1. Y3MgO (R-3m), Cd at the Mg position (Cd_Mg), 1 of 7 replaced: GGA-PBEsol substitution energy -0.71 eV
2. In3AlZn2Si2N8 (C2): SevenNet-0+D3(BJ) (machine-learned potential) transverse speed of sound in a polycrystal 3.608 km/s, elastic Debye temperature 520.7 K
3. CuFr2F6 (Fm-3m), Ag at the Cu position (Ag_Cu), 1 of 4 replaced: r²SCAN-L net spin moment of the cell 4 μB, largest spin moment on one atom 0.551 μB
4. Ni3Y2 (Cmce), (110)-oriented surface, thickness t = 8.8 Å: HSE12s calculated band gap 0.00 eV